Simulation summary

triclinic As1 Ca1 F7 in P-1
functional: r2SCAN shifted to the HSE06 gap
refractive index at 589 nm in a direction 33° from the b axis: 1.44
index of refraction at 589 nm along a principal axis tilted 29° from a: 1.46
refractive index n for 589 nm light polarised at 50° to the c axis: 1.46

triclinic Co1 Cr3 O12 Y4 in P-1
functional: r2SCAN+U shifted to the HSE06 gap
refractive index at 589 nm for light polarized nearly perpendicular to the ab plane: 2.20
index of refraction at 589 nm along a principal axis tilted 9° from a: 2.22
index of refraction along b at a wavelength of 589 nm: 2.24

rhombohedral Am1 F2 O2 in R-3m
functional: r2SCAN+rVV10 shifted to the HSE06 gap
no(589 nm): 1.61
refractive index n in the crystallographic c direction at λ = 589 nm: 2.11

rhombohedral ordered BaZr0.5Ti0.5S3 in R-3m
functional: r2SCAN shifted to the HSE06 gap
no(589 nm): 3.08
refractive index n in the crystallographic c direction at λ = 589 nm: 3.43